Simulation summary

Calculations on a 2D sheet of MgI₂ (uniaxial strain ε_yy = +0.8%, y in-plane and ⊥ shortest lattice vector) with PBE+D3(BJ) yield an electron affinity of 2.72 eV.
Calculations on a 2D sheet of Bi₄SeTe₅ with PBE yield an electron affinity of 4.46 eV.
Calculations on a 2D sheet of BiAgCl₄ (uniaxial Δa/a_0 = +4%, with a the shortest lattice vector) with r2SCAN yield an electron affinity of 4.75 eV.
With LDA, we obtain for a 2D sheet of GeBiSbTe₄ (uniaxially strained by +3% along a shortest lattice vector, transverse dimensions unchanged) (remark: doubtful) an electron affinity of 4.47 eV.
With PBEsol, we obtain for a 2D sheet of BiSb₅Se₉ (+2.4% in-plane uniaxial strain perpendicular to the shortest lattice vector, other dimensions fixed) an electron affinity of 5.15 eV.
With PBEsol+D3(BJ), we obtain for a 2D sheet of Bi₂Se₃ an electron affinity of 4.95 eV.
Calculations on a sheet of MgHgCl4 with MS2 yield an electron affinity of 4.47 eV.
Calculations on a sheet of AsP (+0.75% biaxial strain in its plane) with PBEsol yield an electron affinity of 3.92 eV.
Calculations on a 2D sheet of Sb₂Te₃ (uniaxial strain ε_yy = +2%, y in-plane and ⊥ shortest lattice vector) with PBE yield an electron affinity of 3.91 eV.
With PBEsol, we obtain for a sheet of ScSbSeTe2 (remark: doubtful) an electron affinity of 4.01 eV.
Calculations on a 2D sheet of CdSnSSe (constrained to the SnGeSSe lattice) with PBE (remark: doubtful) yield an electron affinity of 3.92 eV.
With HSE06@PBE, we obtain for a 2D sheet of Sn₂MgO₃ (uniaxial Δa/a_0 = +1%, with a the shortest lattice vector) an electron affinity of 2.37 eV.